Computed values

Calculations on a Zn atom (bonded to 4 O at 1.96 to 2.04 Å) in non-crystalline In-Zn oxide of metal composition In:Zn = 1:3 (sample 7, generated by quenching, no defect introduced) with LAK on r2SCAN geometries (remark: such values missed their lab check; a learned potential made the glass) yield a quadrupole coupling C_Q of ⁶⁷Zn of 15.1 MHz.
Calculations on a nitrogen interstitial defect (N<sub>i</sub>) in zircon-type ZrSiO<sub>4</sub> with DD-RSH-CAM (remark: the guest may have taken a host atom's site; this charge state isn't settled) yield a distance from the N atom to its nearest neighbour, Si (charge -3) of 1.65 Å.
With DFT-HSE06, we obtain for a beryllium-on-boron substitution neighboring a carbon-on-nitrogen substitution (Be<sub>B</sub>–C<sub>N</sub>) in BN [#216] (most stable geometry for each charge state) (remark: not checked against measurements) a relaxation volume (charge 0) of 4.9 Å³, a slope of the formation energy with tensile biaxial strain in the (001) plane (charge 0) of -194 meV/%, a slope of the formation energy with tensile strain under uniaxial stress along [110] (charge 0, minimum over orientations) of -127 meV/% and a slope of the formation energy with tensile strain under uniaxial stress along [110] (charge 0, maximum over orientations) of -68 meV/%.
With r2SCAN on HSE06 geometries, we obtain for Rh on Si's site in beta-Si3N4 [P63/m] (charge -2, spin 3/2, about Cs symmetry, nucleus: Rh with 4 N at 2.00 to 2.07 Å, part of the defect and with the most spin) a net spin on the atom (in its Voronoi cell) of 2.016 electrons.
With rev-vdW-DF2, we obtain for the band of the symmetric Si-C stretch of CH3 bonded to Si (one mode per cell) at the reacting site after the step Ge-H* + SiMe3(NMe2) → Ge-SiMe3* + HNMe2 on Ge(111) with each topmost Ge atom capped by a single H (simulation cell of 1.2 nm²) (remark: the product may have lower forms) a harmonic wavenumber of 609 cm-1.
With harmonic transition-state theory on r2SCAN+rVV10//rev-vdW-DF2, we obtain for SiH<sub>3</sub>Cl* → SiH<sub>3</sub>* + Cl* on Co/Si-terminated CoSi(100) with 3.2 Me-amd per nm² (1.56 nm² cell, Me-amd: N,N'-dimethylacetamidinate) (remark: the same calculation in rev-vdW-DF2 missed its lab check on clean surfaces' barriers; the layer rearranges into a lower form than its reference; the layer has a lower arrangement that the search missed; the slab's lower magnetic state isn't used) a log10 of the backward rate constant in s⁻¹ (300 °C, per site at unit coverages) of -0.1.
Calculations on a rhenium-on-indium substitution (Re<sub>In</sub>) in zinc-blende InP (in the q = 0 charge state) with DFT-r2SCAN yield a Bader charge of P (mean over 4 atoms 2.3 Å from the defect's centre) of -0.68 e, a Bader charge of In (mean over 11 atoms 4.1 Å from the defect's centre) of 0.80 e and a Bader charge of P (mean over 4 atoms 4.9 Å from the defect's centre) of -0.82 e.
With rev-vdW-DF2//r2SCAN+rVV10, we obtain for the reaction CH3* + H* → CH4(g) (recombinative desorption) at two neighbouring top atoms (C-CH3 and C-H) on diamond(111) with H covering the rest of the surface (simulation cell of area 0.88 nm²) (remark: r2SCAN+rVV10 missed its lab check on barriers; a spin crossing wasn't calculated) an activation barrier of 3.74 eV.
Calculations on a bilayer of GaSe-type Ga2SSe (S-Ga-Ga-Se from the bottom) on H-MoTe2 in AbA BaaB stacking (bottom-up stacking notation, uppercase anions, strained into a commensurate 1×1 cell) with rev-vdW-DF2 (remark: not checked against measurements) yield a calculated band gap of 1.0 eV.
With harmonic transition-state theory on rev-vdW-DF2, we obtain for the elementary step Rh(acac)3* → Rh(acac)2* + acac* on Rh(111) with 3.2 C<sub>2</sub>H<sub>5</sub> nm⁻² preadsorbed (1.57 nm² cell, acac: acetylacetonate) (remark: this method missed its lab check on clean surfaces' barriers; any barrier to entering the layer is left out; DFT didn't follow the whole path; may be too fast, as any rise to the separated fragments isn't counted) a log10 of the reaction probability per collision from the gas (300 °C, if the layer doesn't block it) of -8.5.
Calculations on Hf on La's site next to Hf on La's site in hexagonal La2O3 [P-3m1] (charge +1, spin 1/2, about C1 symmetry, nucleus: O with 1 Hf at 2.02 Å and 3 La at 2.46 to 2.72 Å, part of the defect, 2.02 Å from the atom with the most spin) with DFT-HSE06 (remark: this charge is never the stable one) yield a principal ¹⁷O hyperfine value (smallest in size) of -8.27 MHz, a principal ¹⁷O hyperfine value (middle in size) of -8.28 MHz, a principal ¹⁷O hyperfine value (largest in size) of -11.4 MHz and a core-polarization part of the isotropic ¹⁷O hyperfine coupling of 0.52 MHz.
With DFT (LDA), we obtain for HfO<sub>2</sub> (Pca2₁) doped with Ce at 6.25% of the cation sublattice (ε<sub>xx</sub> = ε<sub>yy</sub> = +1% referred to the polar phase's (001) plane, this phase's own lowest-energy orientation, one SQS realization, Hf<sub>30</sub>Ce<sub>2</sub>O<sub>64</sub>) (remark: not checked against measurements) an energy relative to the polar Pca21 film of -4.3 meV per formula unit.